Simulation summary

HfTi₂Pd₄Sb₄ (space group No. 121), at 600 K | r²SCAN | median free path ℓ of the phonons that carry heat 55 nm | median vg of heat-carrying phonons 2.2 km s⁻¹ | median lifetime of heat-carrying phonons 18 ps
NaAuF₄ (space group No. 140), at 300 K | r²SCAN | median free path ℓ of the phonons that carry heat 8.7 nm | median vg of heat-carrying phonons 1.7 km s⁻¹ | median lifetime of heat-carrying phonons 4.8 ps
wurtzite BeSe, at 300 K | r²SCAN | median free path ℓ of the phonons that carry heat 120 nm | median vg of heat-carrying phonons 3.1 km s⁻¹ | median lifetime of heat-carrying phonons 36 ps
Sr4CrTaO8 (space group Cmmm), at 600 K | r2SCAN+U | median free path ℓ of the phonons that carry heat 7.2 nm | median vg of heat-carrying phonons 3.1 km s⁻¹ | median lifetime of heat-carrying phonons 2.3 ps
PrPS₄ (space group No. 142), at 300 K | r²SCAN | median free path ℓ of the phonons that carry heat 74 nm | median vg of heat-carrying phonons 2.3 km s⁻¹ | median lifetime of heat-carrying phonons 32 ps
TaCl₄ (space group No. 12), at 300 K | r2SCAN+rVV10 | median free path ℓ of the phonons that carry heat 19 nm | median vg of heat-carrying phonons 2.2 km s⁻¹ | median lifetime of heat-carrying phonons 7.7 ps
K₆Na₃AlSb₄ (space group No. 194), at 300 K | r2SCAN+rVV10 | median free path ℓ of the phonons that carry heat 20 nm | median vg of heat-carrying phonons 1.9 km s⁻¹ | median lifetime of heat-carrying phonons 10 ps
α-Ge₃N₄, at 600 K | r²SCAN | median free path ℓ of the phonons that carry heat 130 nm | median vg of heat-carrying phonons 3.9 km s⁻¹ | median lifetime of heat-carrying phonons 27 ps
BaRu6O12 (space group P4/n), at 300 K | r²SCAN | median free path ℓ of the phonons that carry heat 38 nm | median vg of heat-carrying phonons 2.5 km s⁻¹ | median lifetime of heat-carrying phonons 14 ps
V₃Sn (space group No. 223), at 600 K | r²SCAN | median free path ℓ of the phonons that carry heat 32 nm | median vg of heat-carrying phonons 2.7 km s⁻¹ | median lifetime of heat-carrying phonons 11 ps
CoCrSbO6 (space group P42nm), at 600 K | r2SCAN+U | median free path ℓ of the phonons that carry heat 24 nm | median vg of heat-carrying phonons 4.0 km s⁻¹ | median lifetime of heat-carrying phonons 5.1 ps
Hg2Cd2ZnTe5 (space group I-4m2), at 300 K | r2SCAN+rVV10 | median free path ℓ of the phonons that carry heat 7.3 nm | median vg of heat-carrying phonons 1.2 km s⁻¹ | median lifetime of heat-carrying phonons 6.5 ps
CuCr₄GeS₈ (space group No. 216), at 300 K | r²SCAN | median free path ℓ of the phonons that carry heat 52 nm | median vg of heat-carrying phonons 3.0 km s⁻¹ | median lifetime of heat-carrying phonons 17 ps
ZnMnCr₄Te₈ (space group No. 216), at 600 K | r2SCAN+rVV10 | median free path ℓ of the phonons that carry heat 56 nm | median vg of heat-carrying phonons 1.9 km s⁻¹ | median lifetime of heat-carrying phonons 28 ps
GaAlSe₃ (space group No. 9), at 600 K | r2SCAN+rVV10 | median free path ℓ of the phonons that carry heat 42 nm | median vg of heat-carrying phonons 2.2 km s⁻¹ | median lifetime of heat-carrying phonons 18 ps
K3Tl3SnO8 (space group R-3m), at 300 K | r²SCAN | median free path ℓ of the phonons that carry heat 23 nm | median vg of heat-carrying phonons 2.3 km s⁻¹ | median lifetime of heat-carrying phonons 9.2 ps